DFT results

With DFT (r2SCAN), we obtain for Ca2MgRh3 (P63/mmc) a CIE 1976 lightness of 82, an a* of -2, a CIE 1976 b* coordinate of 6 and a CIELAB chroma of 7.
Calculations on C15H10N2OS (#2) with DFT (r2SCAN) yield an electronic band gap at the r2SCAN level without SOC of 2.35 eV.
Calculations on Br8CeK2Pb (#10) with r²SCAN+rVV10 yield a theoretical E_gap of 0.45 eV.
With DFT (r2SCAN), we obtain for AuNb3Zn (#198) a per-atom electron population of the occupied Nb(4d) states of 4.4, an occupied Nb 4d band center relative to the Fermi level of -1.86 eV, a per-atom electron population of the occupied Au(5d) states of 9.5, an occupied Au 5d band center relative to the Fermi level of -5.70 eV, a per-atom electron population of the occupied Zn(3d) states of 9.9 and an occupied Zn 3d band center relative to the Fermi level of -7.51 eV.
Calculations on CaNi5P3 (#63) with DFT (r2SCAN) yield a spectral width of the hyperbolic regime of 0.00 eV and an average interband dielectric loss factor ε″ over the 800–2500 nm band of 34.
Calculations on Ti5Ga2Sn (I4/mcm) with DFT (r2SCAN) yield an average Bader charge of Ti of 1.02 e, an average Bader charge of Ga of -1.58 e and an average Bader charge of Sn of -1.93 e.
Calculations on MgMnTe2 (#160) with r²SCAN+rVV10 yield a first-order pressure coefficient of the electronic gap of -51.8 meV/GPa, a theoretical change in band gap per unit volumetric strain of 2.10 eV, a theoretical dE_g^dir/d ln V of 1.72 eV, a fractional change in magnetic moment per fractional change in volume of 0.14 and a K of 40.6 GPa.
Calculations on AmHfKO6Zr (#8) with DFT (r2SCAN) yield a mean atomic volume of 14.1 A^3/atom.